{"formula": "SrYMgIn", "sg": "F-43m", "xc": "r2SCAN meta-GGA", "real part of the dielectric function at 633 nm": -4.8, "imaginary part of the dielectric function at 633 nm": 19}
{"formula": "BiSn₃", "sg": "Fm3̄m", "xc": "r2SCAN+rVV10", "real part of the dielectric function at 633 nm": -30, "imaginary part of the dielectric function at 633 nm": 24}